First-principles data

According to HSE06, a (112̄0) slab of Hg₃CdTe₄ in R3m, rhombohedral (9.2 Å thick layer) (remark: doubtful: the cells may differ in a second way, such as a distortion that only some of them made, so their differences needn't come from the stated change) has a computed band gap of 1.49 eV.
According to LDA, Hf6Re2WPt3 in Cmmm has a computed band gap of 0.00 eV.